orthorhombic ordered Si<sub>0.5</sub>Ge<sub>0.25</sub>Sn<sub>0.25</sub> (Fmm2) (+0.5% uniaxial strain parallel to [001]) was studied in PBE0 (remark: doubtful: the k-mesh, or the interpolation on it, may be too coarse), where its strain energy per atom equals 0.181 meV atom⁻¹ and its axial stress under uniaxial loading (tensile positive) equals 0.555 GPa. Within GGA-PBEsol, TaRh2 (Cmmm) (-0.8% biaxial strain in the (001) plane) is found to have a lowest zone-center optical phonon frequency (negative if imaginary) of 92.31 cm^-1.